Calculated properties

DFT-PBEsol gives a 3-atom Pt cluster on bare rutile TiO2(110) (lowest form found, unreacted with the surface) (remark: the same calculation in r2SCAN+rVV10 missed its lab check; the program warned about an electronic state; depends on the slab's thickness) a binding energy per atom against free atoms (positive if bound) of 4.16 eV. rev-vdW-DF2 predicts that a 4-atom Sb cluster on Si(100)-(2×1):H with one H on each dimer atom (minimum-energy configuration found, non-reacted with the surface) (remark: the same calculation in r2SCAN+rVV10 missed its lab check; a much lower form may have been missed; the flat form isn't level) has a binding energy per atom against free atoms (positive if bound) of 2.53 eV.